DFT results

Formula; Symmetry; Method; Remark; Result
K2HfO3(100) slab; Pmc2_1, #26; DFT-r2SCAN; -; γ_surf 0.32 J/m^2
BaSrZr2SeS5; P2_1/m, #11; r2SCANh; without LO-TO splitting; highest phonon wavenumber at q = 0 (without LO–TO splitting) 357 cm⁻¹